DFT results

When the V_N–O complex in niobium nitride (Nb₄N₃) (I4/mmm) (most stable of the nonequivalent N vacancy sites, O neighboring 6 Nb) is calculated with DFT (r2SCAN), the nearest O–Nb separation is 2.23 Å and the O–vacancy distance (vacancy on the nearest ideal N site) is 0.00 Å.

We ran r2SCAN on r2SCAN+rVV10 geometries on a surface Hf atom (bonded to 6 O, and to Cl of the adsorbate; 1.5 Å below the adsorbate-free surface's top heavy atom; one of 2 alike) beside reacted WCl6 (split into Cl5W (on Hf and O) and Cl (on Hf)) on HfO₂(-111) (monoclinic, hydroxylated, 2.3 terminal OH nm⁻² + 2.3 bridging OH nm⁻²) (adsorbed at an areal density of 0.76/nm²) (remark: other products may be lower) and found that its ground-state partial charge on Hf from Bader analysis is 2.65 e, its net Bader charge of the core-ionized hafnium atom, core-hole charge included is 2.77 e and its range of initial-state Hf 4f7/2 core-level shifts among like atoms (max − min) is 0.19 eV.

We ran DD-PBE0 on HSE06 geometries on C substituting for O paired with Ga substituting for Al (CO–GaAl) in alpha-aluminum(III) oxide (charge -1, spin 1/2, about C1 symmetry, nucleus: O with 3 Al at 1.85 to 1.93 Å and 1 Ga at 1.94 Å, 3.01 Å from the atom with the most spin) and found that its a_iso(¹⁷O) is -9.31 MHz, its anisotropic ¹⁷O hyperfine coupling constant b (A∥ = a + 2b) is -2.54 MHz, its nuclear quadrupole coupling constant of ¹⁷O is 2.31 MHz and its ∫(ρ↑ − ρ↓) dV over the atom's Voronoi cell is 0.014 electrons.

When a Zn atom (bonded to 4 O; 3.82 Å from the defect) at interstitial H (charge -1; as a hydroxyl; nearest metals Zn at 2.5 Å, Zn at 2.7 Å, Zn at 2.8 Å, Zn at 2.8 Å and Ga at 3.0 Å) in a-In–Ga–Zn–O with cation ratio In:Ga:Zn = 1:1:4 is calculated with DFT (r2SCAN) (remark: such values missed their lab check; a learned potential made the glass; metals trap two of the electrons, and in HSE06 such forms are almost never as stable as charge +1), the ⁶⁷Zn C_Q is 16.1 MHz and the asymmetry parameter of the nuclear quadrupole interaction is 0.86.